Calculated properties

formula & system & method & remark & result \\
\hline
elimination of a neutral F atom from the gas-phase C2F5COF⁺ cation, with rearrangement of the resulting CF2CF2CFO⁺ & parent molecule: pentafluoropropionyl fluoride & ωB97M-V//ωB97X-D3(BJ) & not checked against measurements & dissociation energy (T = 0 K) 2.05 eV \\
w-Al0.67Sc0.33N(0001) capacitor (Pt(111) electrodes, shorted, V = 0) & 8 cation planes thick, ordered alloy with zigzag chains of the rarer cation, fcc Pt strained to fit the film, abrupt single-domain model, with 1/3 N removed and 1/3 O added for each outermost cation at its top interface, polarized away from the top interface, at the interface that the polarization points away from & r2SCAN+rVV10 & not checked against measurements & maximum height of the film's O atoms above its outermost cation plane -0.07 Å \\
amorphous WO3 with an OH density of 4.1 nm⁻², as a model of native W oxide & Mo(C6H6)2 adsorbed, surface cell area 1.46 nm² & HSE06-D3(BJ)//r2SCAN+rVV10 & not checked against measurements; a structure isn't fully relaxed; an electron probably moves on adsorption; its electronic state is in doubt; may be too low, as electrons probably enter the slab's coarsely sampled conduction band; one patch of a glass that a learned potential made; the adsorbed molecule is an ion & molecular ΔE_ads (negative for binding) -1.41 eV \\
aqueous cleavage of the Si-Si bond of Si(OSiH3)(SiH3)2-SiH3 (a cluster model of silicon under its native oxide) by water & extra explicit H2O: 3, medium: pure water, mechanism: associative & ωB97M-V/SMD//B3LYP-D4 & this method missed its lab check; in ωB97M-V/SMD it lies below a neighboring minimum, so is no barrier from that side & Gibbs free energy of TS3 (3 H transfers) relative to the separated reactants at 25 °C 100.0 kJ/mol \\